Computed values

At the HSE06 on r2SCAN geometries level, InGaZnO<sub>4</sub> in the R3m structure with 2.78% F occupancy of the O positions (dopant density 1.4×10²¹ cm⁻³) (crystal with Ga and Zn in separate layers, periodic array of neutral dopants, site beside 1 Ga and 3 Zn, at the undoped r2SCAN lattice, site symmetry m, no spin-orbit coupling) (remark: not checked against measurements; another form is close in energy, and other methods may prefer it) shows a shift of the valence band edge on doping (aligned at the host's cores) of -0.113 eV, a spectral weight kept by the valence band edge of 82 %, a share of the valence band edge on F of 0.2 %, a shift of the conduction band edge on doping (aligned at the host's cores) of -0.214 eV, a spectral weight kept by the conduction band edge of 99 % and a share of the conduction band edge on F of 0.4 %. According to r2SCAN+rVV10, a single Ar atom on freestanding graphene with one C monovacancy (saddle-point configuration for penetration) has a harmonic wavenumber of the guest with the sheet held still (highest mode) of 337 cm-1, a harmonic wavenumber of the guest with the sheet held still (2nd highest mode) of 228 cm-1 and an imaginary wavenumber along the path with the sheet held still of 196 cm-1. At the ωB97M-V//ωB97X-D3(BJ) level, the vapor-phase conversion of Nb(CH<sub>3</sub>)<sub>3</sub>Cl<sub>2</sub> and Si<sub>2</sub>H<sub>6</sub> into NbH(CH<sub>3</sub>)<sub>2</sub>Cl<sub>2</sub> and CH<sub>3</sub>SiH<sub>2</sub>SiH<sub>3</sub> by exchange of ligands shows a Eckart tunneling factor at the highest transition state (100 °C) of 1, a Eckart tunneling factor at the highest transition state (200 °C) of 1, a Eckart tunneling factor at the highest transition state (300 °C) of 1 and a Eckart tunneling factor at the highest transition state (400 °C) of 1. According to r2SCAN+rVV10, a palladium film strained to the in-plane lattice constant of bare, tantalum-terminated θ-TaN(0001) has a biaxial misfit strain (positive if stretched) (against its own fcc (111)) of 6.5 %. At the PBEsol + dilute-defect thermodynamics level, Al3Sc (space group Pm-3m) (0.2 at.% excess Al) (remark: the same calculation in r2SCAN missed its lab check on diffusion in compounds; a lower path may exist) shows an effective activation energy at 300 °C of diffusion by the Sc vacancy, formation plus migration of 3.54 eV and an effective activation energy at 300 °C of diffusion by the divacancy, formation plus migration of 3.55 eV. According to ωB97M-V//ωB97X-D3(BJ), the gas-phase dissociative electron attachment e⁻ + Sn(NMe2)3 → Sn(NMe2)2 + NMe2⁻ (remark: not checked against measurements) has a thermochemical threshold energy at 0 K of 0.31 eV. According to PBE0-D3(BJ), gaseous MnBr has a Mn-Br distance (centre to ligand) of 2.381 Å, an intrinsic atomic orbital charge on the central Mn of 0.76 e and a Bader charge on the central Mn of 0.68 e. According to DD-RSH-CAM, interstitial Al in diamond (carbon) (remark: a lower state may be missing; not converged with the cell's size; this method missed its lab check) has a transition level above valence band (0/-1) of 2.58 eV, a transition level below conduction band (0/-1) of 2.97 eV, a transition level above valence band (-1/-2) of 4.70 eV and a transition level below conduction band (-1/-2) of 0.85 eV. According to r2SCAN+rVV10, polar orthorhombic (Pca21) HfO2 with Y on 12.5% of the cation sites and compensating vacancies on 3.12% of the O sites, with the dopants filling adjacent cation planes in turn, normal to the polar phase's c axis (stress-free, Hf28Y4O62 cell) (remark: a more distorted form of the stress-free polar phase is lower) has an effective coordination number of Y of 6.3, a mean bond length of Y of 2.260 Å, an effective coordination number of Hf of 6.6, a mean bond length of Hf of 2.129 Å, an effective coordination number of O of 3.4 and a mean bond length of O of 2.140 Å. At the r2SCAN+rVV10//rev-vdW-DF2 level, the reaction Ti(N(CH3)2)(NH)* → Ti(N(CH3)2)* + NH* on N/Ti-terminated TiN(100) (remark: the same calculation in rev-vdW-DF2 missed its lab check; the saddle has no imaginary mode on a rigid slab) shows an activation barrier from the adsorbed reactant of 2.81 eV. According to RPBE//rev-vdW-DF2, the reaction N(CH3)2* → CH3NCH2* + H* on Al/Co-terminated CoAl(110) has an activation barrier from the adsorbed reactant of 0.38 eV. According to r2SCAN+rVV10, one In atom on free-standing graphene with a divacancy whose 4 rim atoms are replaced by N and O in turn (where it lands) has a Bader charge of In of 0.77 e, a Hirshfeld moment of In of 0.00 μB, a net spin moment of 0 μB, a shortest In-N distance of 2.46 Å and a shortest In-O distance of 2.56 Å. At the ωB97M-V/SMD//B3LYP-D4 level, the F⁻-assisted reaction Si(OH)<sub>3</sub>-OSiH<sub>3</sub> + H2O (aq, Si-O cleavage, SiO<sub>2</sub> cluster model) (extra explicit waters: 3, etchant: 1 M, mechanism: associative) (remark: this method missed its lab check) shows a Gibbs energy barrier at 25 °C (largest rise from the reactants or any minimum reached first) of 67.8 kJ/mol, a log10 of the Eyring rate per bond in s⁻¹ (25 °C, 1 mol/L of etchant) of 0.9 and a log10 of the second-order Eyring rate constant per bond in L mol⁻¹ s⁻¹ (25 °C, dilute limit) of 0.9. According to DFT (PBEsol), Y- and Nb-codoped o-ZrO<sub>2</sub> (Pca2₁), Y at 6.25% and Nb at 6.25% of the cation sublattice (Zr<sub>28</sub>Y<sub>2</sub>Nb<sub>2</sub>O<sub>64</sub> SQS (one configuration), (001) film, in-plane strain +2% biaxial, single domain, long axis labelled 1, polarization axis labelled 3 with its sense taken from the fluorite parent) (remark: not checked against measurements) has an elastic constant C11 of 221 GPa, an elastic constant C22 of 334 GPa, an elastic constant C33 of 323 GPa, an elastic constant C23 of 101 GPa, an elastic constant C13 of 63 GPa and an elastic constant C12 of 63 GPa. According to ωB97M-V//ωB97X-D3(BJ), gaseous HfI2 (name: hafnium diiodide) (remark: spin-contaminated) has an electronic energy of the triplet relative to the singlet of 0.45 eV. At the scalar-relativistic Hartree-Fock level, a pair of neutral N and Ti atoms in vacuum (ΔE = E<sub>pair</sub> − ΣE_atom, lowest electronic state identified) (remark: not checked against measurements) shows an interaction energy (0.1 Å apart) of 11212.5 eV, an interaction energy (0.125 Å apart) of 7859.9 eV, an interaction energy (0.15 Å apart) of 5779.2 eV, an interaction energy (0.2 Å apart) of 3376.5 eV, an interaction energy (0.25 Å apart) of 2108.0 eV and an interaction energy (0.3 Å apart) of 1393.3 eV. At the RPBE + transition-state theory with r2SCAN vibrations level, Si–vacancy pair on the Ru sublattice in Ru<sub>2</sub>Si (space group Pnma, orthorhombic) (remark: the same calculation in r2SCAN missed its lab check on diffusion in compounds; a lower path may exist) shows a log10 of the defect's own diffusion coefficient in cm²/s at 300 °C (along c) of -14.2. At the PBEsol ΔSCF on r2SCAN+rVV10 geometries level, an N atom (bonded to 2 C and Sn; one of 2 alike) of intact adsorbed Sn(NMe2)4 on clean Ru(0001) surface (surface coverage 0.99 nm⁻²) (remark: its lab check passed, but had no case like this; partly dissociated, with a bond stretched by over 18%; at best metastable, as a reacted form is lower) shows a core-level N 1s binding energy (from the Fermi level, calibrated to one measured line) of 397.44 eV. According to r2SCAN+rVV10, a Pca2_1 HfO<sub>2</sub> (111) slab in vacuum (5 cation layers) (polar c axis, 1 × (3 O → 2 N) per 45 Å² cell on each surface) (remark: not checked against measurements) has a mean bond length in cation layer 1 (counted from the polarization's positive face) of 2.118 Å, a mean bond length in cation layer 2 (counted from the polarization's positive face) of 2.115 Å, a mean bond length in cation layer 3 (counted from the polarization's positive face) of 2.128 Å, a mean bond length in cation layer 4 (counted from the polarization's positive face) of 2.128 Å and a mean bond length in cation layer 5 (counted from the polarization's positive face) of 2.099 Å. According to r2SCAN+rVV10, a substrate-free brookite-type TiO<sub>2</sub> film ((100) orientation, 6 cation layers) (hkl in the 9.2 × 5.4 × 5.1 Å cell setting, O → 2 Cl substitution at a coverage of 1 per 28 Å² on each surface) (remark: not checked against measurements; these methods wrongly put other TiO2 phases below rutile) has an energy relative to the bulk rutile (P42/mnm) phase and free HCl and H2O at 0 K of 238.4 meV per cation and an energy of the crystal that it was cut from relative to the bulk rutile (P42/mnm) phase of -15.8 meV per cation. At the PBEsol + Landauer transport level, the Os2Al3-type Ru2Al3(110) / 8 Cl atoms per nm² / Os2Al3-type Ru2Al3(110) junction (listed from the bottom up, close-packed rows parallel) (remark: the same calculation in r2SCAN missed its lab check on sharp joins of pure metals; an idealized interface) shows a specific resistance of 3.49 fΩ m², a mean electron reflection probability of 64.5 % and a Landauer conductance per area of 0.1849 ×10¹⁵ S/m². According to LAK on r2SCAN geometries, an In atom (bonded to 4 O at 2.05 to 2.09 Å) in amorphous InGaZnO4 (cooled at 270 K/ps) (defect-free, quenched sample 2) (remark: such values missed their lab check, which had only other elements; a learned potential made the glass) has a quadrupole coupling C_Q of ¹¹⁵In of 266 MHz. At the r2SCAN+rVV10//rev-vdW-DF2 level, the (10-13) surface of VSi2 (space group P6222) (outer planes as cut: V2/Si/Si2/V at depths of 0.0/0.3/0.6/0.9 Å) (remark: not checked against measurements) shows a surface energy (at mid-range chemical potentials) of 3.04 J/m². At the ωB97X-D3(BJ) level, gaseous SnCl2(C2H4) (name: dichloro(ethylene)tin) shows a Hirshfeld charge on the Sn atom of 0.41 e, a Hirshfeld charge on each Cl atom of -0.26 e and a Hirshfeld charge on the ethylene ligand of 0.12 e. At the HISS + transition-state theory with r2SCAN prefactors level, H interstitial in amorphous In-Ga-O (In:Ga = 1:5) (180-atom supercell, sample 1) (remark: a learned potential made the glass; the activation energy is too high, to judge by measurements) shows a log10 of the defect's diffusivity in cm²/s (charge +1, at 100 °C) of -20.6, a log10 of the defect's diffusivity in cm²/s (charge +1, at 200 °C) of -16.6, a log10 of the defect's diffusivity in cm²/s (charge +1, at 300 °C) of -13.9 and a log10 of the defect's diffusivity in cm²/s (charge +1, at 400 °C) of -12.1. According to r2SCAN on HSE06 geometries, an O–vacancy defect pair (O<sub>N</sub>–V<sub>N</sub>) in sinoite (disilicon dinitride oxide) (charge -1, spin 1/2, about C1 symmetry, nucleus: Si with 1 O at 1.70 Å, 1 N at 1.88 Å and 2 Si at 2.25 to 2.36 Å, with the most spin) has a net spin on the atom (in its Voronoi cell) of 0.338 electrons. According to r2SCAN-D4//PBE0-D3(BJ), the gas-phase reaction MoI3 → MoI2 + I (remark: not checked against measurements) has a reaction enthalpy at 298 K of 255.8 kJ/mol. At the r2SCAN+rVV10 level, the reaction Ru(EtCp)2 → C14H17Ru* + H* (by C-H scission; Ru(EtCp)2 = bis(ethylcyclopentadienyl)ruthenium) at a full inhibitor layer of pyridine (bound by pyridine → C5H4N* + ½ H2; 4.6 per nm²), less one molecule per cell, on clean Mo(110) surface (simulation cell cross-section 1.54 nm²) (remark: the inhibitors move aside, over an unknown barrier) shows a Bader charge of the reacting C atom at the transition state of -0.24 e and a Bader charge of the reacting H atom at the transition state of -0.20 e. At the DD-PBE0 on r2SCAN geometries level, Co_i in a-SiOCN:H (11% H) (+1 charge state, Fermi level at the middle of the gap, averaged over supercells using the most stable site in each) (remark: not checked against measurements; the glass is a bond-switching model; this method may prefer other sites) shows a solution energy (against a free Co atom) of -1.31 eV. At the r2SCAN + T-matrix and Boltzmann transport level, Ga on Al's site in α-Al2O3 (space group R-3c) (neutral, averaged over directions) (remark: this method missed its lab check) shows a threshold defect concentration (lowering the lattice thermal conductivity at 300 K by 10%) of 6e+19 cm⁻³. According to ωB97M-V//ωB97X-D3(BJ), the gas-phase protolysis Pt(acac)2 + HI → Pt(acac)I + Hacac (Hacac: acetylacetone (enol), acac: acetylacetonate) has a Eckart tunneling factor at the highest transition state (100 °C) of 1, a Eckart tunneling factor at the highest transition state (200 °C) of 1, a Eckart tunneling factor at the highest transition state (300 °C) of 1 and a Eckart tunneling factor at the highest transition state (400 °C) of 1. At the r2SCAN+rVV10 level, SiH<sub>2</sub>I<sub>2</sub> adsorbate on a clean bixbyite Y<sub>2</sub>O<sub>3</sub>(111) slab (undissociated, 0.52 molecules/nm²) (remark: at best metastable, as a reacted form is lower in r2SCAN+rVV10) shows a shortest bond from adsorbate I to surface Y of 3.56 Å, a largest change in I-Si bond length on adsorption of 0.029 Å and a largest change in Si-H bond length on adsorption of 0.011 Å.